When a neutral missing vanadium atom in scheelite-type O$_4$VY (24-atom cell) is calculated with r²SCAN, the net spin moment of the cell is 5 μB and the largest spin moment on one atom is 1.078 μB.
When a neutral H interstitial in LiCaUF8 in I-4 (33-atom cell) is calculated with PBEsol, the net spin moment of the cell is 4 μB and the largest spin moment on one atom is 1.170 μB.
We ran r²SCAN on copper replacing zinc in triclinic In$_2$S$_2$Se$_2$Zn in P1, triclinic (1 in 5) and found that its net spin moment of the cell is 1 μB and its largest spin moment on one atom is 0.331 μB.
When a neutral missing cesium atom (site 2 of 2) in orthorhombic ordered Cs$_{0.6}$Li$_{0.4}$Br in Imm2, orthorhombic (30-atom cell) is calculated with BLYP (remark: doubtful: the moment doesn't fit the electron count, so bands are partly filled on this k-mesh), the net spin moment of the cell is 0.668 μB and the largest spin moment on one atom is 0.086 μB.
We ran PBEsol on Nb substituting for Sb in rhombohedral Sb2Te3 in R-3m (1 in 14) and found that its net spin moment of the cell is 1.948 μB and its largest spin moment on one atom is 1.665 μB.
When neutral phosphorus on the gallium site in orthorhombic ordered In$_{0.75}$Ga$_{0.25}$P$_{0.75}$Sb$_{0.25}$ in Amm2, orthorhombic (32-atom cell) is calculated with DD-PBE0 (remark: doubtful), the net spin moment of the cell is 0.500 μB and the largest spin moment on one atom is 0.095 μB.
When a neutral titanium self-interstitial in Rb2LiTiCl6 in P-3m1, trigonal (30 atoms/cell) is calculated with r²SCAN, the net spin moment of the cell is 5 μB and the largest spin moment on one atom is 1.308 μB.
When a neutral oxygen self-interstitial in triclinic CuO$_7$Rb$_4$Si$_2$ in P$\bar{1}$, triclinic (28-atom cell) is calculated with r²SCAN+D4, the net spin moment of the cell is 2 μB and the largest spin moment on one atom is 0.619 μB.
We ran r²SCAN on a neutral Al vacancy (site 3 of 5) in Ga3Al5P4As4 in R3m (48-atom cell) (remark: doubtful: the moment doesn't fit the electron count, so bands are partly filled on this k-mesh) and found that its net spin moment of the cell is 2.875 μB and its largest spin moment on one atom is 0.395 μB.
When a neutral missing nitrogen atom (site 2 of 5) in orthorhombic ordered Ga$_{0.125}$Al$_{0.875}$N in Fmm2, orthorhombic (64-atom cell) is calculated with GAM, the net spin moment of the cell is 1 μB and the largest spin moment on one atom is 0.125 μB.
When a neutral Gd vacancy in GdCu4In in F-43m (24-atom cell) is calculated with r²SCAN (remark: doubtful), the net spin moment of the cell is 21.48 μB and the largest spin moment on one atom is 6.830 μB.
We ran MS1 on a neutral missing fluorine atom in tetragonal Ba$_2$BrF$_2$I in P4mm, tetragonal (24-atom cell) and found that its net spin moment of the cell is 1 μB and its largest spin moment on one atom is 0.032 μB.
We ran EV93 on V substituting for Mg in wurtzite MgTe in P63mc (1 in 18) and found that its net spin moment of the cell is 3.005 μB and its largest spin moment on one atom is 2.595 μB.
We ran HSE06 on P substituting for Se in W2SeTe3 in P-3m1 (1 in 8) (remark: doubtful) and found that its net spin moment of the cell is 0.500 μB and its largest spin moment on one atom is 0.102 μB.
When a neutral missing barium atom (next to 4 Se and 2 Te) in tetragonal ordered BaSe$_{0.5}$Te$_{0.5}$ in P4/mmm, tetragonal (32-atom cell) is calculated with optB86b-vdW (remark: doubtful: the moment doesn't fit the electron count, so bands are partly filled on this k-mesh), the net spin moment of the cell is 1.748 μB and the largest spin moment on one atom is 0.143 μB.
When arsenic replacing sulfur in rhombohedral La$_3$O$_3$S in R$\bar{3}$, rhombohedral (1 in 4) is calculated with PBEsol, the net spin moment of the cell is 1 μB and the largest spin moment on one atom is 0.022 μB.
When Bi substituting for Si in tetragonal SiS2 in I-42d (1 in 16) is calculated with mBEEF, the net spin moment of the cell is 0.997 μB and the largest spin moment on one atom is 0.141 μB.
When gallium replacing silicon in trigonal BaCa$_2$MgO$_8$Si$_2$ in P$\bar{3}$, trigonal (1 in 6) is calculated with r²SCAN+rVV10, the net spin moment of the cell is 1 μB and the largest spin moment on one atom is 0.366 μB.
We ran HSEsol on ruthenium replacing tantalum in 2H-Se$_2$Ta (1 in 8) (remark: doubtful: the cells may be in different spin or electronic states, so their differences needn't come from the stated change) and found that its net spin moment of the cell is 3.006 μB and its largest spin moment on one atom is 0.322 μB.
We ran vdW-DF2 on gallium replacing zinc (site 2 of 4) in orthorhombic ordered ZnS$_{0.75}$Se$_{0.25}$ in Pmc2$_1$, orthorhombic (1 in 16) (remark: doubtful: the moment doesn't fit the electron count, so bands are partly filled on this k-mesh) and found that its net spin moment of the cell is 0.574 μB and its largest spin moment on one atom is 0.153 μB.
When a neutral missing nickel atom in hexagonal Br$_3$FrNi in P6$_3$/mmc, hexagonal (30-atom cell) is calculated with r²SCAN, the net spin moment of the cell is 8 μB and the largest spin moment on one atom is 1.523 μB.
We ran r²SCAN+rVV10 on a neutral Zr vacancy (site 2 of 2) in Zr2Ti2CrN5 in I4mm (50-atom cell) (remark: not the ground state; doubtful) and found that its net spin moment of the cell is 14.6 μB.
We ran PBEsol on molybdenum replacing magnesium in double perovskite GeLa$_2$MgO$_6$ (1 in 4) and found that its net spin moment of the cell is 2 μB and its largest spin moment on one atom is 1.118 μB.
When silver replacing magnesium in tetragonal F$_6$MgMnRb$_2$ in P4/mmm, tetragonal (1 in 4) is calculated with r²SCAN+rVV10 (remark: not the ground state), the net spin moment of the cell is 19 μB and the largest spin moment on one atom is 4.126 μB.
We ran PBEsol on cadmium replacing thallium (site 1 of 2) in monoclinic ordered K$_{0.5}$Na$_{0.5}$TlBr$_2$ in P2/m, monoclinic (1 in 8) and found that its net spin moment of the cell is 0.998 μB and its largest spin moment on one atom is 0.313 μB.
We ran r²SCAN on manganese replacing silicon (site 2 of 4) in 8H-CSi (3.12% Mn) and found that its net spin moment of the cell is 3 μB and its largest spin moment on one atom is 2.820 μB.
We ran HLE16 on arsenic replacing zinc in zinc-blende SZn in F$\bar{4}$3m, cubic (1 in 27) and found that its net spin moment of the cell is 0.994 μB and its largest spin moment on one atom is 0.477 μB.
When neutral copper on the sulfur site (site 1 of 3) in monoclinic Ba$_2$Cu$_2$S$_5$U in C2/m, monoclinic (30-atom cell) is calculated with PBEsol, the net spin moment of the cell is 7 μB and the largest spin moment on one atom is 1.911 μB.
We ran HSE06 on manganese replacing copper (site 2 of 2) in hexagonal Cu$_2$TeY$_2$ in P$\bar{6}$m2, hexagonal (25% Mn) (remark: doubtful) and found that its net spin moment of the cell is 3.656 μB.
When lithium replacing zinc (4-fold site) in orthorhombic O$_4$TiZn$_2$ in Imma, orthorhombic (1 in 8) is calculated with PBEsol+U (remark: doubtful), the net spin moment of the cell is 0.248 μB and the largest spin moment on one atom is 0.040 μB.
When P substituting for O (site 2 of 3) in PbTiO3 in C2/c (1 in 24) is calculated with PBEsol, the net spin moment of the cell is 1 μB and the largest spin moment on one atom is 0.396 μB.
When chromium replacing tellurium (4-fold site) in tetragonal Ga$_2$Te$_5$ in I4/m, tetragonal (1 in 20) is calculated with N12, the net spin moment of the cell is 4.001 μB and the largest spin moment on one atom is 3.651 μB.